DFT results

Crystal; Space group; Case; Functional; Remark; Result
NbInS2; P-6m2; -; HSE12s; -; "average DOS within approximately ±0.2 eV of the Fermi level 0.292 states/eV per atom; Fermi velocity averaged over the Fermi surface 4.870 10⁵ m/s"
FeB; #62; (001) slab, 7.9 Å thick layer; CHGNet 0.3.0 (machine-learned potential); -; surface energy 1.7 J/m2
YScGa; #62; (001) slab, 8.2 Å thick layer; DFT (r2SCAN); -; average DOS within approximately ±0.2 eV of the Fermi level 1.101 states/eV per atom
Zr4CoNi; #97; V_Ni^×, 24-site supercell; r²SCAN+rVV10; -; average DOS within approximately ±0.4 eV of the Fermi level 1.178 states/eV per atom
MgLa2Cu4Si3; #115; In_Mg, 1-in-4 replacement; DFT-PBEsol; -; substitution energy E_sub -0.3 eV
CuSe2Cl; #14; freestanding sheet, 2 ML; r²SCAN+D3(BJ)-ATM; -; ionization energy 5.7 eV
Ir5Rh4Co; #123; Ag_Ir (site 2 of 3), doped with 20% silver; v2-sregTM; -; "average DOS within approximately ±0.4 eV of the Fermi level 1.149 states/eV per atom; spin polarization ratio near the Fermi energy -6.85 %; total spin magnetic moment of the cell 2.25 μB; largest single-site spin moment (m_max) 1.873 μB"
TaMoS2Se2; #26; freestanding sheet, 4 ML; r²SCAN+rVV10; -; average DOS within approximately ±0.2 eV of the Fermi level 0.463 states/eV per atom
Cu14ZnSn; #38; V_Cu^× (site 5 of 7), 48-atom cell, μi = μi(pure element); MACE-MPA-0 (machine-learned potential); -; ΔEf 1.2 eV
MgPb5SSe5; #10; P_Se (next to 6 Pb), 1-in-10 replacement; vdW-DF2; -; "calculated max. energy gap near EF 0.433 eV; calculated HOMO-LUMO energy gap ΔEHL 0.000 eV"
TiV5Sn2; P-4m2; Ge substituting for Sn, 1 in 8; SG4; -; average DOS within approximately ±0.4 eV of the Fermi level 1.370 states/eV per atom
SnSi3C; #8; -; DFT-PBEsol; -; atomic volume 17 Å^3/atom
SrCa2Zn2; #139; -; DFT (r2SCAN); -; average DOS within approximately ±0.4 eV of the Fermi level 0.881 states/eV per atom
Ca3Ga4Al2; #12; (010) slab, 6.6 Å thick layer; DFT (LDA); -; average DOS within approximately ±0.2 eV of the Fermi level 0.548 states/eV per atom
SiBi3O7; C2221; -; DFT (r2SCAN); -; heat of formation -1.6 eV/atom
Ti2AlO; #194; V_O^×, 32-site supercell; PBEsol+DMFT; -; "highest long-lived on-site d-electron moment in the paramagnetic (PM) phase 0.185 μB; max. d-shell μ_inst 1.625 μB"
Ti2MoCu; #123; Mn_Ti, 1-in-16 replacement; DFT (r2SCAN); -; "unit-cell parameter a 3.171 Å; lattice constant c 5.958 Å; mean dopant–neighbour distance over the 14 closest atoms 2.854 Å; change in cell volume per atom -0.619 %"
AuCu6Sn5; #6; -; DFT-PBEsol; -; average DOS within approximately ±0.4 eV of the Fermi level 0.355 states/eV per atom
Fe7Co; Fm-3m; -; PBEsol+DMFT; -; calculated energy gap 0.0 eV
Sc2FePt; #225; Al_Fe, 1-in-8 replacement; DFT (r2SCAN); doubtful; total spin magnetic moment of the cell 3.966 μB
Hf2ZrSnS8; Pm; -; r²SCAN+D3(BJ); -; average electron effective mass 0.45 m_e
Mn2Rh3Ge; #65; (010) slab, 12.8 Å thick layer; DFT-PBEsol; -; work function 4.7 eV
FrCdP; #129; (101) slab, 8.0 Å thick layer; hybrid DFT (HSE06); -; surface energy 0.4 J/m2
Mn2FeNi; #119; (100) slab, 7.0 Å thick layer; SevenNet-l3i5 (machine-learned potential); -; surface energy 2.2 J/m2
Cs3MnI5; #140; V_I^× (next to 6 Cs), 36-site supercell; optPBE-vdW; -; "total spin magnetic moment of the cell 19 μB; largest single-site spin moment (m_max) 4.119 μB"
RbC2N2I3; #59; Se_I (1-fold site), 1-in-12 replacement; HSEsol; -; "calculated max. energy gap near EF 2.470 eV; calculated HOMO-LUMO energy gap ΔEHL 1.335 eV; total spin magnetic moment of the cell 1 μB; largest single-site spin moment (m_max) 0.242 μB"
Sn2PtSe6; #162; -; r²SCAN+rVV10+SOC; -; average electron effective mass 0.51 m_e
SrSi2; #166; V_Si^× (site 1 of 2), Si-rich environment, 24 atoms per supercell; hybrid DFT (HSE06); doubtful: it includes the strain energy of another functional's geometry; ΔEf 2.4 eV
B4CO4; -; thin film exposing the (110) face, ~12 Å thick, indexed on the ordered crystal's axes; HISS; -; calculated energy gap 6.6 eV
BaZn2Si2; #139; (100) slab, 4.4 Å thick layer; PBEsol+D3; -; average DOS within approximately ±0.2 eV of the Fermi level 0.382 states/eV per atom
CoIr2Cu3Al3; #42; -; PET-OMat-S (machine-learned potential); -; "transverse acoustic velocity vT in polycrystalline form 2.623 km s⁻¹; θD from the mean sound velocity 372.2 K"
CaMo6Te6; #174; Ca_Mo^× (site 1 of 2), 26-atom cell, μi = μi(pure element); DFT-PBEsol; -; ΔEf 0.6 eV